First-principles data

interstitial H near the interface of amorphous Al2O3 on amorphous In3GaZn2O8, 3.2 Å into the amorphous Al2O3 from interface 1, bonded to 1 O at charge +1, bonded to 3 Al at charge -1 / TASK (remark: one site in one model; the same calculation in HSE06 missed its lab check) / effective correlation energy U (charge 0): -3.31 eV
O interstitial in amorphous In-Ga-Zn-O (In:Ga:Zn = 10:1:1), peroxide when q = 0, with d(O–In) = 2.09, 2.24 Å for one O, d(O–Zn) = 2.06 Å and d(O–In) = 2.14 Å for the other / HSE06 (relaxed in HSE06) (remark: a learned potential made the glass; not checked against measurements, and a related check on crystals missed; one site in one model; a lower form of another sort isn't counted) / effective correlation energy U: -1.00 eV
Ga vacancy near the interface of Al2O3 on GaN(0001), GaN (0001) Ga-face against Al$_{2}$O$_{3}$, interface 1, 3.4 Å into GaN, site bonded to 4 N / r²SCAN (remark: one site in one model; not converged with the cell's size; the same calculation in HSE06 missed its lab check) / effective correlation energy U (charge -2): -0.16 eV
an interstitial O2 molecule in amorphous In-Ga oxide (In:Ga = 1:1), at a site beside a void where it rests at charge 0 as a triplet O2 molecule, with O bonded to no metal, and O bonded to no metal / HSE06 (relaxed in HSE06) (remark: a learned potential made the glass; not checked against measurements, and a related check on crystals missed; one site in one model) / effective correlation energy U: 0.23 eV
oxygen interstitial (O_i) in amorphous In-Ga oxide with In:Ga = 2:1, at a site where it rests at charge 0 as a peroxide ion, with O bonded to Ga at 2.03 Å, In at 2.17 Å, In at 2.58 Å, and O bonded to Ga at 2.13 Å, In at 2.23 Å / DD-PBE0 (remark: a learned potential made the glass; not checked against measurements, and a related check on crystals missed; a single hole may be bound too weakly; one site in one model) / effective correlation energy U: -1.49 eV
interstitial C near the interface of SiO2 on 4H-SiC(11-20), 4.7 Å into the amorphous SiO2 from interface 1, bonded to 2 O + 1 Si at charge +2, bonded to 1 O + 2 Si at charge -2 / HISS (remark: one site in one model; includes a wider rearrangement of the stack; the defect moves or rebonds away from this site; not converged with the cell's size; the same calculation in HSE06 missed its lab check) / effective correlation energy U (charge +1): -1.54 eV / effective correlation energy U (charge 0): 1.65 eV
an interstitial O2 molecule in amorphous In-Ga oxide (In:Ga = 1:2), at a site beside a void where it rests at charge 0 as a triplet O2 molecule, with O bonded to Ga at 2.26 Å, and O bonded to no metal / HSE (remark: a learned potential made the glass; not checked against measurements, and a related check on crystals missed; one site in one model) / effective correlation energy U: 0.83 eV
Si₂O≡Si• centre near the interface of SiO$_{2}$ on Si$_{0.75}$Ge$_{0.25}$(001) pseudomorphically strained to Si, in the Si$_{0.75}$Ge$_{0.25}$, 0.8 Å away from interface 2 / TASK (remark: one site in one model; the same calculation in HSE06 failed its lab check on Si and SiC) / effective correlation energy U (charge 0): 0.92 eV
O-vacancy defect near the interface of an amorphous ZrO$_{2}$ film on amorphous SiO$_{2}$, site with 1 Si and 1 Zr neighbors in amorphous ZrO$_{2}$, 0.3 Å away from interface 1 / HSE (remark: one site in one model; a lower structure may be missing; this method missed its lab check) / effective correlation energy U (charge +1): -1.65 eV
O-vacancy defect near the interface of an amorphous Al$_{2}$O$_{3}$ film on amorphous InGaZnO$_{4}$, site with 2 Al and 1 In neighbors in amorphous Al$_{2}$O$_{3}$, 2.0 Å away from interface 1 / HISS (remark: one site in one model; a lower structure may be missing; the same calculation in HSE06 missed its lab check) / effective correlation energy U (charge +1): -1.31 eV
O interstitial in amorphous In-Ga-Zn-O (In:Ga:Zn = 1:4:1), site with a peroxide configuration at q = 0, O–Ga bonds of 1.92 and 1.95 Å on one O, O–Zn of 2.07 Å and O–In of 2.25 Å on the other / r²SCAN (remark: a learned potential made the glass; not checked against measurements, and a related check on crystals missed; a single hole may be bound too weakly; one site in one model) / effective correlation energy U: -0.04 eV
molecular O$_{2}$ trapped interstitially in an amorphous In/Ga/Zn oxide, In:Ga:Zn = 3:2:1, site by a void, relaxed structure for q = 0: triplet O$_{2}$, r(O–In) = 2.39 Å at one end, no O–metal bond at the other / r²SCAN (remark: a learned potential made the glass; not checked against measurements, and a related check on crystals missed; one site in one model) / effective correlation energy U: 0.16 eV
a Ge dangling bond (backed by two O and one Ge) near the interface of GeO2 on Ge(001) (model 2), 1.2 Å into the amorphous GeO2 from interface 1 / HISS (remark: one site in one model; the same calculation in HSE06 missed its lab check) / effective correlation energy U (charge 0): -0.09 eV
O-vacancy defect near the interface of an amorphous HfO$_{2}$ film on amorphous InGaZnO$_{4}$, site with 1 Ga and 2 In neighbors in amorphous InGaZnO$_{4}$, 5.2 Å away from interface 2 / HISS (remark: one site in one model; includes a wider rearrangement of the stack; not converged with the cell's size; a lower structure may be missing; the same calculation in HSE06 missed its lab check) / effective correlation energy U (charge +1): -1.93 eV
substitutional nitrogen impurity (N_O) in an amorphous oxide of Ga and Zn in the atomic ratio 1:2, on the site of a host O formerly bound to Zn (1.95 Å), Zn (1.97 Å), Zn (2.00 Å) and Zn (2.02 Å) / r²SCAN (remark: a learned potential made the glass; not checked against measurements, and a related check on crystals missed; a single hole may be bound too weakly; one site in one model) / effective correlation energy U: 0.99 eV
peroxide defect formed by hole self-trapping (charge state +2) in amorphous In-Ga-Zn-O (In:Ga:Zn = 4:1:1), on atoms within a few Å of an O site at the top of the valence band, originally bonded to Ga at 1.83 Å, Zn at 1.94 Å, Zn at 2.10 Å, In at 2.17 Å / HSE06 (relaxed in HSE06) (remark: a learned potential made the glass; not checked against measurements, and a related check on crystals missed; one site in one model; includes a lasting rearrangement of the glass; a lower form of another sort isn't counted) / effective correlation energy U: -0.94 eV
peroxide defect formed by hole self-trapping (charge state +2) in amorphous In-Ga-Zn-O (In:Ga:Zn = 3:1:2), on atoms within a few angstroms of one oxygen site at the valence band top, originally bonded to zinc at 1.96 Å and indium at 2.05 and 2.07 Å / HSE06 (relaxed in HSE06) (remark: a learned potential made the glass; not checked against measurements, and a related check on crystals missed; one site in one model) / effective correlation energy U: -0.41 eV
O interstitial in amorphous In-Ga-Zn-O (In:Ga:Zn = 1:2:1), at a site where it rests at charge 0 as a peroxide ion, with O bonded to Zn at 2.04 Å, Zn at 2.04 Å, Zn at 2.05 Å, and O bonded to Ga at 2.01 Å, In at 2.20 Å / HSE (remark: a learned potential made the glass; not checked against measurements, and a related check on crystals missed; a single hole may be bound too weakly; one site in one model; includes a lasting rearrangement of the glass) / effective correlation energy U: -0.98 eV
an interstitial O2 molecule in amorphous In-Ga-Zn oxide (In:Ga:Zn = 1:1:4), at a site beside a void where it rests at charge 0 as a triplet O2 molecule, with O bonded to Zn at 2.41 Å, and O bonded to Zn at 2.22 Å / HSE (remark: a learned potential made the glass; not checked against measurements, and a related check on crystals missed; one site in one model) / effective correlation energy U: 1.02 eV
substitutional nitrogen impurity (N_O) in an amorphous oxide of Ga and Zn in the atomic ratio 5:1, at an O site with original Ga–O bond lengths of 1.79, 1.88 and 1.91 Å / r²SCAN (remark: a learned potential made the glass; not checked against measurements, and a related check on crystals missed; a single hole may be bound too weakly; one site in one model) / effective correlation energy U: 0.33 eV
interstitial O$_{2}$ molecule in InGaZnO$_{4}$ (amorphous, 270 K/ps cooling), site next to a void, relaxing at q = 0 to triplet O$_{2}$ with no O–metal bonds / r²SCAN (remark: a learned potential made the glass; not checked against measurements, and a related check on crystals missed; one site in one model) / effective correlation energy U: -0.05 eV
interstitial hydrogen near the interface between amorphous Al$_{2}$O$_{3}$ and the underlying amorphous InGa$_{3}$Zn$_{2}$O$_{8}$, host a-Al$_{2}$O$_{3}$, depth from interface 1: 2.6 Å, bonded neighbors: 1 O at q = +1, 1 Al at q = -1 / TASK (remark: one site in one model; the same calculation in HSE06 missed its lab check) / effective correlation energy U (charge 0): -3.89 eV
Ge vacancy near the pseudomorphic Si$_{0.75}$Ge$_{0.25}$/Si(001) interface, at a depth of 3.4 Å in the Si$_{0.75}$Ge$_{0.25}$ from interface 1, with 2 Ge + 2 Si as nearest neighbors / HSE (remark: one site in one model; includes a wider rearrangement of the stack; this method missed its lab check) / effective correlation energy U (charge +1): -0.15 eV / effective correlation energy U (charge 0): 0.79 eV / effective correlation energy U (charge -1): 0.16 eV
molecular O$_{2}$ trapped interstitially in an amorphous In/Ga/Zn oxide, In:Ga:Zn = 4:2:3, at a site beside a void where it rests at charge 0 as a triplet O2 molecule, with O bonded to In at 2.51 Å, In at 2.64 Å, and O bonded to no metal / HSE06 (relaxed in HSE06) (remark: a learned potential made the glass; not checked against measurements, and a related check on crystals missed; one site in one model) / effective correlation energy U: 0.51 eV